Calculated properties

crystal & space group & case & method & remark & result \\
\hline
p(2×2) asymmetric-dimer reconstruction of clean Si(100) & - & N atom (bonded to 2 C and Ta, and to Si of the surface; one of 2 alike) of intact adsorbed Ta(NtBu)(NEt2)3, coverage 0.42 per nm² & r²SCAN+rVV10 & at best metastable, as a reacted form is lower & minimum bond distance r$_{min}$(N–C) 1.49 Å; longest N–C bond 1.50 Å; d_N-Ta 2.35 Å; r(N_ads–Si_surf) 1.88 Å; height h above the top non-H atom of the adsorbate-free slab 1.5 Å \\
hydroxylated α-Al$_2$O$_3$(0001) slab carrying 15.3 bridging OH groups per square nanometer of surface & - & surface O atom (bonded to H and 2 Al, and to Al of the adsorbate; level with the adsorbate-free surface's top heavy atom) beside the adsorbed product of the step O-AlMeCl* + O3 → O-AlCl(CH2-OOOH)* (earlier: AlMe2Cl monomer binds at O-H and loses Me as CH4), coverage 0.73 per nm² & r²SCAN+rVV10 & the product may have lower forms & d_O-H 0.97 Å; minimum bond distance r$_{min}$(O–Al) 1.90 Å; longest O–Al bond 2.03 Å; O(surface)-Al(adsorbate) bond distance 1.99 Å \\
zincite (zinc oxide) & - & Ir$_{\mathrm{Zn}}$, net spin 0 μB at charge +3 and 1 μB at charge +2 & r²SCAN + one-dimensional multiphonon theory with HSE06 coupling & one charge would lose its carrier to a band; from an extrapolated curve; other routes probably dominate; such values missed their lab check badly, and real capture can be far faster & direct MPE electron capture cross section at room temperature (initial charge +3) 8.8e-16 cm² \\
niobium & Im$\bar{3}$m & H_i-O_i defect pair, 108-site supercell, 3.41 Å apart, sharing 1 host neighbour, H beside 4 Nb, O beside 6 Nb & r2SCAN & not checked against measurements & E$_{bind}$ (> 0 attractive, < 0 repulsive) -0.021 eV \\
bilayer of SnSSe (S-Sn-Se from the bottom) in AbC BcA stacking & - & sites lettered from the bottom, anions in capitals & r²SCAN+rVV10 & not checked against measurements & interlayer sliding energy measured from the AbC AbC registry 12.70 meV per unit cell; electrostatic potential difference (vacuum above minus vacuum below) 574.9 mV; electron transfer from the bottom layer to the top layer 0.94 ×10¹² cm⁻² \\
Pca2₁ ZrO$_2$ with an uncompensated oxygen-vacancy concentration of 1.56% of the O sublattice & - & clamped to the polar phase's (001) plane at 0% biaxial strain, in its own lowest orientation, Zr32O63 cell & HSE06 on r²SCAN+rVV10 geometries & not checked against measurements & relative energy with respect to the ferroelectric Pca2_1 film 0.0 meV per formula unit \\
Ru(acac)3 adsorbed on Al-terminated RuAl(100) precovered with 11.2 H per nm² & - & 1.61 nm² cell, acac: acetylacetonate & RPBE//rev-vdW-DF2 & the same calculation in rev-vdW-DF2 missed its lab check on clean surfaces & surface binding energy of the adsorbate, E$_b$ (negative if bound) -2.18 eV; change in adsorbate binding energy from the clean surface (positive = weakened, negative = strengthened) -1.32 eV \\
B substituting for Si at the metastable form of the coincidence interface of C54 TiSi2(001) with N-terminated TiN(111) & - & one solute atom per 1.38 nm², matched at 7:19 surface cells, rotated by 4.2°, TiN strained by -3.1% and -3.6%, with a the shortest axis and c the longest & PBEsol & not checked against measurements; an idealized interface, with no sites tried inside the TiN; the clean interface may be only metastable; the solute relaxes over 1 Å off that site & solute binding energy at the most stable site relative to a substitutional site in bulk TiSi$_2$, negative if bound -1.24 eV \\
rhodium silicide & Pnma & P$_{\mathrm{i}}$, another low site, P takes a site of Si and pushes that atom out, P next to 6 Rh and 1 Si, host Si displaced off the lattice sites, 0.21 Å from the nearest ideal Si site & RPBE on rescaled r²SCAN geometries & not checked against measurements; the lowest interstitial has a host atom off its site, which may take a high barrier to reach & ZPE-uncorrected site energy measured from the r2SCAN-preferred phosphorus site (coordination of 6 Rh and 2 Si, host silicon displaced off the lattice sites) 0.11 eV \\
aluminum antimonide & F$\bar{4}$3m & Fe$_{\mathrm{Al}}$, neutral, 5 unpaired electrons, 1e20 defects/cm³ & PBEsol (partly with r²SCAN force constants) + T-matrix and Boltzmann transport & the same calculation in r2SCAN missed its lab check; leaves out scattering by the defect's spin or reorientation & mean inverse phonon lifetime at 0.5 THz from the defect mass difference alone 0.0049 ns⁻¹; mean inverse phonon lifetime at 1 THz from the defect mass difference alone 0.12 ns⁻¹; mean inverse phonon lifetime at 1.5 THz from the defect mass difference alone 2.2 ns⁻¹; mean inverse phonon lifetime at 2 THz from the defect mass difference alone 4.6 ns⁻¹; mean inverse phonon lifetime at 3 THz from the defect mass difference alone 1.2 ns⁻¹ \\
Hf on Si's site near the interface of Hf0.5Zr0.5O2/SiO2 on Si(001) & - & 0.1 Å into the amorphous Hf0.5Zr0.5O2 from interface 2, the first interface of SiO2 with Hf0.5Zr0.5O2, at a site bonded to 4 O, Fermi level at the VBM of Si, against hcp Hf and Si & HSE06 & one site in one model; not converged with the cell's size; a hybrid's energy for a metal is a doubtful reference; not checked against measurements & formation energy (q = 0) -1.91 eV; formation energy (q = -1) 0.34 eV \\
amorphous oxide with a metal composition of In:Ga:Zn = 1:4:1 & - & Ga atom (bonded to 4 O at 1.82 to 1.86 Å) (the highest in coupling of 3 such), defect-free, quenched sample 3 & HSE06 on r²SCAN geometries & such values missed their lab check; a learned potential made the glass & ⁷¹Ga C_Q 22.0 MHz \\
Ta_S defect in a free-standing 2H-WS$_2$ monolayer & - & - & HSE06 & not checked against measurements & neutral formation energy E$_{form}$ (μ_Ta from bcc Ta, μ_S from α-S) 5.32 eV \\
zinc-blende boron phosphide & F$\bar{4}$3m & Cr$_{\mathrm{B}}$, charge -1, no free-carrier scattering, 1e20 defects/cm³ & PBEsol (partly with r²SCAN force constants) + T-matrix and Boltzmann transport & the same calculation in r2SCAN missed its lab check on dopants that give free carriers; from a small supercell, whose images affect the defect strongly & defect contribution to the mean phonon scattering rate at 1.5 THz 0.17 ns⁻¹; defect contribution to the mean phonon scattering rate at 2 THz 0.60 ns⁻¹; defect contribution to the mean phonon scattering rate at 3 THz 4.4 ns⁻¹; defect contribution to the mean phonon scattering rate at 4 THz 41 ns⁻¹; defect contribution to the mean phonon scattering rate at 6 THz 140 ns⁻¹; defect contribution to the mean phonon scattering rate at 8 THz 150 ns⁻¹ \\
wurtzite GaN & P63mc & Fe on Ga's site next to interstitial N, charge +1, spin 5/2, about C1 symmetry, nucleus: Fe with 5 N at 1.90 to 2.03 Å, part of the defect and with the most spin & r²SCAN on HSE06 geometries & transition-metal guests' couplings missed their lab check; a state with opposed spins is lower; not HSE06's ground state; the orbital term is left out, and may be large & A$_{iso}$(⁵⁷Fe) -7.83 MHz; ⁵⁷Fe dipolar hyperfine parameter A$_{dip}$ (A∥ = A$_{iso}$ + 2A_dip) 2.39 MHz \\
adsorbate-free β-Si$_3$N$_4$(0001) & - & Cl atom (in Cl4Si2; bonded to Si, and to Si of the surface; Cl-Si 2.41 Å, Cl-surface Si 2.15 Å; one of 2 alike) of reacted Si2Cl6 (split into Cl4Si2 (on N and Si) and 2 × Cl (on Si)), coverage 0.67 per nm² & PBEsol ΔSCF on r²SCAN+rVV10 geometries & not checked against measurements; the surface is metastable, as it has a lower form; other products may be lower & E$_B$(Cl 2p3/2) − E$_B$(Cl 2p3/2, Cl bonded to Si in Si$_2$Cl$_6$ gas) -0.86 eV \\
alpha-quartz silica & - & Sn$_{\mathrm{Si}}$–Sn$_{\mathrm{Si}}$ complex, charge -1, spin 1/2, about C1 symmetry, nucleus: Sn with 4 O at 1.93 to 1.97 Å, part of the defect, 1.97 Å from the atom with the most spin & DD-PBE0 on HSE06 geometries & a lower, rearranged state exists; the isotropic part lacks core polarization & isotropic component of the tin-119 hyperfine tensor -1912 MHz; anisotropic part (A∥ − a)/2 of the ¹¹⁹Sn hyperfine interaction -70.8 MHz \\
gaseous Cr(CO)3(NCMe) & - & name: (acetonitrile)tricarbonylchromium & ωB97M-V//ωB97X-D3(BJ) & not checked against measurements; a ground state's spin is unsure & ionization energy (adiabatic, cation rearranged) 5.52 eV \\
an O vacancy near the interface of nitrided SiO2 on Si(110) & - & 3.4 Å into the amorphous SiO2 from interface 1, at a site bonded to 2 Si & r2SCAN & one site in one model; one charge is only metastable; the same calculation in HSE06 missed its lab check & thermodynamic transition level ε(+2/+1) relative to the Si valence band maximum -0.28 eV; thermodynamic transition level ε(+2/0) relative to the Si valence band maximum -1.03 eV; thermodynamic transition level ε(+1/0) relative to the Si valence band maximum -1.78 eV \\
(110) face of bare molybdenum & - & ordered monolayer of the phosphonic acid C11H26NO3P (R-PO(OH)2 → RPO3H* + ½ H2, R = 11-aminoundecyl), 4.77 molecules per nm², 1 per cell & r²SCAN+rVV10 on rev-vdW-DF2 geometries & this kind of calculation missed its lab check; such changes were mostly too negative & ΔΦ -3.67 eV \\
unsupported w-AlN(10$\bar{1}$0) film (P6_3mc, 6 cation layers) & - & 3×2 cell, bare, doped with 1 La for Al per 92 Å² cell, dopants in the outermost cation layer & r²SCAN+rVV10 & not checked against measurements & mean CN_eff(La) 2.8; average bond length d$_{avg}$ at the La site 2.278 Å; average Bader effective charge of La 1.89 e; mean change of the bond vectors well away from the dopants 0.00 Å \\
amorphous In-Zn oxide (In:Zn = 1:3) & - & In atom (with a share of the trapped electrons; neighbours O at 2.20, 2.28, 2.29, 2.30 and 2.47 Å; nearest metal Zn at 2.68 Å; 2.16 Å from the defect) at an O vacancy holding one H (charge -1; as H on metal; the missing O was bonded to 1 In and 3 Zn; nearest metals Zn at 1.9 Å, Zn at 2.0 Å, Zn at 2.1 Å, In at 2.2 Å and Zn at 3.1 Å) & r²SCAN ΔSCF & not checked against measurements; a learned potential made the glass; it may ionize in a larger cell; metals trap two of the electrons, and in HSE06 such forms are almost never as stable as charge +1; without the cell's charged background, about 0.2 eV higher per unit of positive charge & ΔBE(In 3d) relative to the In mean in the defect-free film -0.65 eV \\
bare Fe(100) slab & - & recoil ejection of Fe from the surface, kick along the outward normal to the Fe atom, which has 9 Fe-Fe bonds to the surface and is outermost, 0.65 nm² cell at 0 K & r²SCAN molecular dynamics & not checked against measurements & estimated residual outward kinetic energy of Fe after escape, for a recoil energy of 5.865 eV 0.23 eV; estimated residual outward kinetic energy of Fe after escape, for a recoil energy of 7.895 eV 2.30 eV \\
a single Pt adatom on monolayer h-BN & - & - & rev-vdW-DF2 & the same calculation in r2SCAN+rVV10 missed its lab check on metal adatoms & energy of adsorption from the free atom (negative for stable adsorption) -1.806 eV \\
amorphous oxide with a metal composition of In:Ga:Zn = 5:1:6 & - & In atom (with a share of the trapped electrons; neighbours O at 2.20, 2.20, 2.21 and 2.60 Å; nearest metal In at 3.06 Å; 1.67 Å from the defect) at an O vacancy (charge 0; the missing O was bonded to 2 In and 2 Zn; nearest metals In at 1.7 Å, Zn at 1.7 Å, In at 2.4 Å, Zn at 2.7 Å and Zn at 3.1 Å) & HSE06 ΔSCF on r²SCAN geometries & not checked against measurements; a learned potential made the glass & ΔBE(In 3d) relative to the In mean in the defect-free film -0.44 eV \\
O-vacancy defect near the Hf$_{0.5}$Zr$_{0.5}$O$_2$(100) (orthorhombic)/Al$_2$O$_3$ (amorphous) interface & - & 2.1 Å into the orthorhombic Hf0.5Zr0.5O2 from interface 2, at a site bonded to 1 Hf + 2 Zr & HSE06 & one site in one model; this method missed its lab check & isotropic HFCC (91Zr) of the atom with the largest spin population, charge state -1 31.8 MHz \\
Si-doped γ-InSe (space group R3m), 2% Si on the In sublattice, 3.4×10²⁰ cm⁻³ & - & bulk layered crystal, periodic array of neutral dopants, site beside 3 Se and 1 In (in its layer's lower half, along z), at the undoped r2SCAN+rVV10 lattice, a competing form, moved to the site beside 3 Se and 1 In (in its layer's upper half, along z), site symmetry 3m & r²SCAN+rVV10 & not checked against measurements & energy above the most stable configuration (3m site symmetry) 0.01 eV; average bond length around Si 2.420 Å; shortest Si nearest-neighbor distance 2.341 Å; longest first-neighbour distance around the silicon atom 2.658 Å; Si off-centering distance 0.04 Å \\
aqueous cleavage of the Si-O bond of Si-OH at a bridgehead of the cage Si(OSiH2O)3SiH (a cluster model of SiO2) by water & - & 3 further explicit waters, in pure water, associative path & ωB97M-V/SMD//B3LYP-D4 & this method missed its lab check & gas-phase electronic energy component of the Gibbs free energy of activation at 25 °C 27.3 kJ/mol; implicit-solvent correction to the activation free energy at 25 °C -11.9 kJ/mol; ZPE correction to the activation free energy at 25 °C 14.7 kJ/mol; thermal enthalpy component of the free energy barrier at 25 °C -5.7 kJ/mol; entropic contribution (−TΔS‡) to the Gibbs free energy of activation at 25 °C 61.5 kJ/mol \\
initially bare rutile GeO2(110), after replacing 0.9 O per nm² by 2 F each & - & 1.07 nm² cell & r²SCAN+rVV10 & from a provisional projection; sensitive to the slab's thickness & mean ICOHP per F-Ge bond, added F with 2 Ge neighbors -4.32 eV; average F–Ge ICOBI of added F atoms coordinated to 2 Ge 0.36 \\
amorphous InGaZnO4 of low density (5.24 g/cm³) & - & O atom (neighbours Ga at 1.89 Å (which has 4 O), In at 2.25 Å (5 O), In at 2.29 Å (5 O), In at 2.36 Å (5 O); 2.66 Å from the defect) at an O vacancy (charge +2; the missing O was bonded to 1 In, 1 Ga and 1 Zn; nearest metals In at 2.2 Å, Zn at 2.7 Å, Ga at 2.8 Å, Zn at 3.0 Å and Zn at 3.2 Å) & r²SCAN with half a core hole & such values missed their lab check; a learned potential made the glass & E$_{onset}$(with defect) − E$_{onset}$(without defect) for the same atom's O K-edge absorption -0.26 eV; O K-edge XANES centroid shift (same atom, with defect minus without) -0.16 eV \\
P diffusion along the coincidence-site-lattice interface between Ir(111) and O-terminated α-quartz SiO$_2$(0001) & - & matched at 13:4 surface cells, rotated by 13.9°, SiO2 strained by -0.4% and -0.4% & r2SCAN & this method missed its lab check; an idealized interface; metastable, as the host can rebuild around the defect & energy of the segregated solute minus that at its most stable site in bulk Ir -3.92 eV \\
interstitial H near the interface of SiO2 on relaxed Si0.75Ge0.25(001) & - & 8.6 Å into the Si0.75Ge0.25 from interface 1, bonded to 2 Si at charge +1, bonded to 1 Si at charge -1 & r2SCAN & one site in one model; a metastable level in HSE06; the same calculation in HSE06 missed its lab check & thermodynamic charge-state transition energy (+1/0) from the valence band top of Si$_{0.75}$Ge$_{0.25}$ 0.48 eV \\